r²SCAN predicts that ScHfCu2Al4 (space group Amm2) has a real permittivity ε′ at 633 nm of 1.7 and an imaginary part of the relative permittivity at 633 nm of 22.